DFT results

Calculations on a (10-10)-oriented surface of hexagonal ScS (scandium monosulfide) (P6_3/mmc) (12.3 Å thick film) with hybrid DFT (HSE06) yield an average DOS within approximately ±0.2 eV of the Fermi level of 0.458 states/eV per atom. Calculations on a (100)-oriented surface of orthorhombic Fe3Ir (Pmmn) (8.0 Å thick film) with DFT (PBEsol) (remark: doubtful) yield an average DOS within approximately ±0.2 eV of the Fermi level of 1.141 states/eV per atom, a spin polarisation near the Fermi level of -19.21 % and a largest local spin magnetic moment μ_spin of 2.281 μ_B. With DFT (r2SCAN), we obtain for a (110)-oriented surface of cubic NbW2Mo (F-43m) (11.2 Å thick film) (remark: doubtful) an average DOS within approximately ±0.2 eV of the Fermi level of 0.626 states/eV per atom. With HSEsol, we obtain for tetragonal Mg3Y2 (P4/mmm) an average DOS within approximately ±0.2 eV of the Fermi level of 0.628 states/eV per atom. Calculations on a (110) surface slab of Sc3BC3 (thickness t ≈ 12 Å (ordered-cell indices)) with DFT (r2SCAN) yield an average DOS within approximately ±0.2 eV of the Fermi level of 0.188 states/eV per atom. Calculations on a (110)-oriented surface of MoSi2-type Zr2Cu (11.3 Å thick film) with DFT (PBEsol) yield an average DOS within approximately ±0.2 eV of the Fermi level of 1.019 states/eV per atom. Calculations on rhombohedral Sc4Pd2NiZn (R-3m) with HSE03 yield an average DOS within approximately ±0.2 eV of the Fermi level of 0.625 states/eV per atom. Calculations on a (100) surface slab of Ta4Mo (~11 Å thick ({210} of the parent cubic lattice)) with WC yield an average DOS within approximately ±0.2 eV of the Fermi level of 1.022 states/eV per atom. With DFT (r2SCAN), we obtain for a (010)-oriented surface of orthorhombic Y2IrNi (Amm2) (3.9 Å thick film) an average DOS within approximately ±0.2 eV of the Fermi level of 0.620 states/eV per atom. With r2SCAN+SOC, we obtain for a (11-20)-oriented surface of hexagonal Ti4GeC2Bi (P-6m2) (6.3 Å thick film) an average DOS within approximately ±0.2 eV of the Fermi level of 0.645 states/eV per atom. With DFT (PBEsol), we obtain for the (110) surface of Heusler MgNi2In (Fm-3m) (6.5 Å film) an average DOS within approximately ±0.2 eV of the Fermi level of 0.648 states/eV per atom. With DFT-LDA, we obtain for a (10-10)-oriented surface of trigonal Zr3RuRh2 (P-3m1) (15.9 Å thick film) an average DOS within approximately ±0.2 eV of the Fermi level of 0.803 states/eV per atom. With r2SCAN+SOC, we obtain for the (110) surface of Sr3CaZn2 (P4/mmm) (10.9 Å film) an average DOS within approximately ±0.2 eV of the Fermi level of 0.934 states/eV per atom. Calculations on the (100) surface of Fe2PdNi (I4/mmm) (5.4 Å film) with hybrid DFT (HSE06) (remark: doubtful: the cells may be in different spin or electronic states, so their differences needn't come from the stated change) yield an average DOS within approximately ±0.2 eV of the Fermi level of 0.287 states/eV per atom and a spin polarisation near the Fermi level of -18.81 %. With rVV10, we obtain for a sheet of PtPdTe3S (P3m1) (2 layers) (remark: doubtful: the average over energy may be far from the value at the Fermi level itself, and can even change the other way) an average DOS within approximately ±0.2 eV of the Fermi level of 0.480 states/eV per atom. Calculations on the (10-10) surface of Ti2Mn3Si (P63/mmc) (12.2 Å film) with DFT (PBEsol) yield an average DOS within approximately ±0.2 eV of the Fermi level of 1.149 states/eV per atom, a spin polarisation near the Fermi level of 11.49 % and a largest local spin magnetic moment μ_spin of 3.140 μ_B.